Calculated properties

Formula; Case; Theory; Remark; Result
tetragonal (P42/nmc) ZrO2:Ca with Ca at a cation-site fraction of 9.38% and compensating V_O at an O-site fraction of 4.69%; relaxed lattice parameters and positions (zero stress), one Zr29Ca3O61 SQS, no configurational averaging; HSE06; "the same calculation in r2SCAN+rVV10 missed its lab check; the tetragonal cell is distorted, and is tetragonal only on average"; "average low-frequency dielectric constant at constant strain 34.9; smallest principal static relative permittivity, strain-clamped 26.9; intermediate principal clamped static permittivity ε^S 35.2; largest principal static relative permittivity ε^S 42.5"
tetragonal (P42/nmc) HfO2 co-doped with 6.25 at.% Al and 6.25 at.% P (cation basis); relaxed lattice parameters and positions (zero stress), one Hf28Al2P2O64 SQS, no configurational averaging; r2SCAN; "the same calculation in r2SCAN+rVV10 missed its lab check; the tetragonal cell is distorted, and is tetragonal only on average"; "average low-frequency dielectric constant at constant strain 27.3; smallest principal static relative permittivity, strain-clamped 19.3; intermediate principal clamped static permittivity ε^S 29.1; largest principal static relative permittivity ε^S 33.3"
perovskite CaTiO3 with 1 Sc and 1 Nb both substituting for Ti per 8 formula units; minimum-energy configuration among those sampled, fully optimized, P1 symmetry, a ≤ b ≤ c in pseudocubic notation, monodomain, clamped-cell response at 0 K; LDA; "the same calculation in r2SCAN+rVV10 missed its lab check; the cell is polar, so this may be a frozen ferroelectric's response; r2SCAN+rVV10 overestimates undoped CaTiO3's permittivity"; "average total (electronic + ionic) dielectric constant 188; static dielectric constant along a 161; static εr along b 176; static dielectric constant along c 226"
tetragonal (P42/nmc) Hf0.5Zr0.5O2 with Al on 6.25% of the cation sites and W on 3.12% of the cation sites; stress-free, one quasi-random Zr15Hf14Al2WO64 cell; r2SCAN+rVV10; "this method missed its lab check; the tetragonal cell is distorted, and is tetragonal only on average; the cell is held, and may deform if free"; "average low-frequency dielectric constant at constant strain 45.2; smallest principal static relative permittivity, strain-clamped 18.7; intermediate principal clamped static permittivity ε^S 44.9; largest principal static relative permittivity ε^S 71.9"
tetragonal (P42/nmc) Hf0.5Zr0.5O2 co-doped with 3.12 at.% In and 3.12 at.% Ta (cation basis); relaxed lattice parameters and positions (zero stress), one Hf15Zr15InTaO64 SQS, no configurational averaging; LDA; "the same calculation in r2SCAN+rVV10 missed its lab check; the cell is held, and may deform if free"; "average low-frequency dielectric constant at constant strain 58.4; smallest principal static relative permittivity, strain-clamped 19.0; intermediate principal clamped static permittivity ε^S 74.7; largest principal static relative permittivity ε^S 81.6"
P21/c Hf0.5Zr0.5O2 with 9.38% of the cations replaced by Ga and 9.38% by V; relaxed lattice parameters and positions (zero stress), one Hf13Zr13Ga3V3O64 SQS, no configurational averaging; r2SCAN; -; "average low-frequency dielectric constant at constant strain 21.6; smallest principal static relative permittivity, strain-clamped 16.7; intermediate principal clamped static permittivity ε^S 22.8; largest principal static relative permittivity ε^S 25.4"
tetragonal (P42/nmc) Hf0.5Zr0.5O2:Er with Er at a cation-site fraction of 12.5% and compensating V_O at an O-site fraction of 3.12%; relaxed lattice parameters and positions (zero stress), one Hf14Zr14Er4O62 SQS, no configurational averaging; r2SCAN+rVV10; this method missed its lab check; "average low-frequency dielectric constant at constant strain 30.9; smallest principal static relative permittivity, strain-clamped 25.2; intermediate principal clamped static permittivity ε^S 33.0; largest principal static relative permittivity ε^S 34.5"
layered Y-doped Pca2₁ ZrO2, Y on 6.25% of cation sites filling adjacent cation planes ⊥ b in turn, with compensating vacancies on 1.56% of O sites; Zr30Y2O63 supercell, zero stress; r2SCAN+rVV10; -; "average low-frequency dielectric constant at constant strain 25.8; direction-averaged optical permittivity 4.97; εa at fixed strain (static, long axis) 21.3; ε22^S (static) 26.5; ε33^S (static, polar axis c) 29.5"